Computed values

crystal	space group	method	remark	heat of formation [eV atom⁻¹]
FeCoMn₂	F-43m, cubic	DFT (r2SCAN)	doubtful	0.0